We ran r2SCAN+rVV10 on WCl5 on unpassivated TiN(100) (coverage 0.86 × 10¹⁴ cm⁻², molecular state) and found that its closest bonding distance of adsorbate Cl to surface Ti is 2.42 angstrom, its closest bonding distance of adsorbate W to surface N is 2.15 angstrom and its largest W-Cl bond length change upon adsorption is 0.192 angstrom.

We ran r2SCAN+rVV10 on ZrCl4 on the fluorinated rutile TiO2(110) surface carrying 5.2 terminal and 5.2 bridging F atoms per nm² (coverage 0.87 × 10¹⁴ cm⁻², molecular state) (remark: the surface is metastable, as it has a lower form) and found that its closest bonding distance of adsorbate Cl to surface Ti is 2.48 angstrom, its closest bonding distance of adsorbate Zr to surface F is 2.22 angstrom and its largest Zr-Cl bond length change upon adsorption is 0.321 angstrom.

When SiClI/TiSi(210) (Si termination, lattice parameters b < c < a) is calculated with rev-vdW-DF2, the shortest interfacial Cl–Ti bond, adsorbate Cl to surface Ti is 2.55 angstrom, the shortest interfacial Si–Ti bond, adsorbate Si to surface Ti is 2.44 angstrom, the shortest Si_ads–Si_surf distance is 2.81 angstrom, the shortest interfacial I–Ti bond, adsorbate I to surface Ti is 2.91 angstrom, the length of the Cl–Si bond in the adsorbed state is 2.25 angstrom and the length of the Si–I bond in the adsorbed state is 2.67 angstrom.

We ran rev-vdW-DF2 on SiMe3Cl adsorbed on bare Ti(0001) (coverage 0.84 per nm², intact) (remark: the program warned about an electronic state; at best metastable, as a reacted form is lower in r2SCAN+rVV10) and found that its closest bonding distance of adsorbate Cl to surface Ti is 2.58 angstrom.